Computed values

DFT (r2SCAN) run on hexagonal InCuY (#189) finished: absorption of a small sphere in water (400 to 700 nm) = 16 μm²/μm³, absorption of a small sphere in water (700 to 1350 nm) = 5.0 μm²/μm³
r2SCAN+rVV10 run on monoclinic Nb₄SnSe₈ (#12) finished: absorption of a small sphere in water (400 to 700 nm) = 7.9 μm²/μm³, absorption of a small sphere in water (700 to 1350 nm) = 2.9 μm²/μm³
r2SCAN+rVV10 run on InZr4Se8 (R-3m) finished: absorption of a small sphere in water (400 to 700 nm) = 16 μm²/μm³, absorption of a small sphere in water (700 to 1350 nm) = 3.6 μm²/μm³
DFT (r2SCAN) run on tetragonal CdCoY₂C (#123) finished: absorption of a small sphere in water (400 to 700 nm) = 16 μm²/μm³, absorption of a small sphere in water (700 to 1350 nm) = 7.9 μm²/μm³
DFT (r2SCAN) run on Y2H2S (P-3m1) finished: absorption of a small sphere in water (400 to 700 nm) = 30 μm²/μm³, absorption of a small sphere in water (700 to 1350 nm) = 9.6 μm²/μm³
DFT (r2SCAN) run on Zr2PtAl (Amm2) finished: absorption of a small sphere in water (400 to 700 nm) = 16 μm²/μm³, absorption of a small sphere in water (700 to 1350 nm) = 4.9 μm²/μm³
DFT (r2SCAN) run on orthorhombic Ni₅LaSi₃ (#63) finished: absorption of a small sphere in water (400 to 700 nm) = 20 μm²/μm³, absorption of a small sphere in water (700 to 1350 nm) = 5.3 μm²/μm³
DFT (r2SCAN) run on Cu2Au2Ga (Cmc21) finished: absorption of a small sphere in water (400 to 700 nm) = 18 μm²/μm³, absorption of a small sphere in water (700 to 1350 nm) = 3.3 μm²/μm³
DFT (r2SCAN) run on MgZr5Ru4 (P4/mmm) finished: absorption of a small sphere in water (400 to 700 nm) = 12 μm²/μm³, absorption of a small sphere in water (700 to 1350 nm) = 4.1 μm²/μm³
DFT (r2SCAN) run on monoclinic AlAuCu (#12) finished: absorption of a small sphere in water (400 to 700 nm) = 22 μm²/μm³, absorption of a small sphere in water (700 to 1350 nm) = 2.7 μm²/μm³
r2SCAN+rVV10 run on monoclinic La₃AsNS (#11) finished: absorption of a small sphere in water (400 to 700 nm) = 10 μm²/μm³, absorption of a small sphere in water (700 to 1350 nm) = 7.5 μm²/μm³
DFT (r2SCAN) run on tetragonal AgRh₅Ca₂Si₂ (#127) finished: absorption of a small sphere in water (400 to 700 nm) = 21 μm²/μm³, absorption of a small sphere in water (700 to 1350 nm) = 5.8 μm²/μm³
DFT (r2SCAN) run on hexagonal AgLuSi (#189) finished: absorption of a small sphere in water (400 to 700 nm) = 11 μm²/μm³, absorption of a small sphere in water (700 to 1350 nm) = 3.9 μm²/μm³
DFT (r2SCAN) run on tetragonal AgPd₁₂Mg₃ (#123) finished: absorption of a small sphere in water (400 to 700 nm) = 18 μm²/μm³, absorption of a small sphere in water (700 to 1350 nm) = 4.6 μm²/μm³
DFT (r2SCAN) run on Mg2Au3Al (Cmmm) finished: absorption of a small sphere in water (400 to 700 nm) = 8.3 μm²/μm³, absorption of a small sphere in water (700 to 1350 nm) = 2.2 μm²/μm³
DFT (r2SCAN) run on tetragonal Y₂CaGe₂ (#127) finished: absorption of a small sphere in water (400 to 700 nm) = 14 μm²/μm³, absorption of a small sphere in water (700 to 1350 nm) = 4.1 μm²/μm³
DFT (r2SCAN) run on monoclinic ZrSc₂YAs₄ (#10) finished: absorption of a small sphere in water (400 to 700 nm) = 12 μm²/μm³, absorption of a small sphere in water (700 to 1350 nm) = 7.4 μm²/μm³
r2SCAN+rVV10 run on monoclinic SrC (strontium monocarbide) (#12) finished: absorption of a small sphere in water (400 to 700 nm) = 36 μm²/μm³, absorption of a small sphere in water (700 to 1350 nm) = 20 μm²/μm³
DFT (r2SCAN) run on monoclinic IrY₂Si (#11) finished: absorption of a small sphere in water (400 to 700 nm) = 21 μm²/μm³, absorption of a small sphere in water (700 to 1350 nm) = 6.3 μm²/μm³
DFT (r2SCAN) run on monoclinic Ti₈O₂N₃ (#12) finished: absorption of a small sphere in water (400 to 700 nm) = 16 μm²/μm³, absorption of a small sphere in water (700 to 1350 nm) = 4.4 μm²/μm³
DFT (r2SCAN) run on tetragonal Rh₆WTa (#123) finished: absorption of a small sphere in water (400 to 700 nm) = 6.2 μm²/μm³, absorption of a small sphere in water (700 to 1350 nm) = 2.4 μm²/μm³
DFT (r2SCAN) run on hexagonal AgYGe (#189) finished: absorption of a small sphere in water (400 to 700 nm) = 11 μm²/μm³, absorption of a small sphere in water (700 to 1350 nm) = 3.7 μm²/μm³
DFT (r2SCAN) run on cubic AlV₂Ti (#216) finished: absorption of a small sphere in water (400 to 700 nm) = 12 μm²/μm³, absorption of a small sphere in water (700 to 1350 nm) = 3.7 μm²/μm³
DFT (r2SCAN) run on Ca2Zn4Ga3Sn (P-4m2) finished: absorption of a small sphere in water (400 to 700 nm) = 12 μm²/μm³, absorption of a small sphere in water (700 to 1350 nm) = 6.3 μm²/μm³